{"formula": "Cs2Se", "sg": "No. 43", "xc": "HSE06", "remark": "without LO-TO splitting", "highest optical phonon frequency at Γ [cm⁻¹]": 98}
{"formula": "Cd2HgZnTe4", "sg": "P-4m2", "xc": "PBEsol", "remark": "without LO-TO splitting", "highest optical phonon frequency at Γ [cm⁻¹]": 173}
{"formula": "Ti4SnGeAs2Te4", "sg": "No. 121", "case": "pressure: 3 GPa", "xc": "r2SCAN+D3(BJ)", "remark": "without LO-TO splitting", "highest optical phonon frequency at Γ [cm⁻¹]": 287}
{"formula": "In3GaSbAs3", "sg": "R3m", "xc": "PBEsol", "remark": "without LO-TO splitting", "highest optical phonon frequency at Γ [cm⁻¹]": 245}